Simulation summary

Compound; System; Functional; Remark; Result
NH2N* dissociation into NH2* and N* on the N/Ti-terminated TiN(100) surface; -; RPBE//rev-vdW-DF2; not checked against measurements; energy of reaction with all species adsorbed separately -0.36 eV
Sn-doped polar orthorhombic HfO2 (Pca2₁) with Sn on 25% of cation sites; cell relaxed to zero stress, single Hf24Sn8O64 SQS, all units switched together via the tetragonal structure; DFT (LDA); "not checked against measurements; the tetragonal structure is distorted"; "energy barrier for polarization reversal 63.0 meV per formula unit; energy difference between the reversed and initial states at fixed dopant positions 0.1 meV per formula unit; spontaneous polarization P_s (half the switched charge along c) 50.4 μC/cm2"
SiBr4 adsorbed on Si-terminated tetragonal MoSi2(112); -; detailed balance with unit sticking on rev-vdW-DF2; this method missed its lab check on binding energies; "log10(k_des/s⁻¹) at 200 °C 11.5; log10(k_des/s⁻¹) at 300 °C 12.3; log10(k_des/s⁻¹) at 400 °C 12.8"
amorphous TiO2 surface with an OH density of 4.1 nm⁻²; reaction butanal → butanal* (bound by its C and its O), 10 Pa gas pressure, 1.46 nm² cell; transition-state theory on optB88-vdW//r²SCAN+rVV10; "r2SCAN+rVV10 missed its lab check on sticking probabilities; one patch of a glass that a learned potential made; with estimated vibrations"; log10(k/s⁻¹) from the adsorbed state at 250 °C 7.0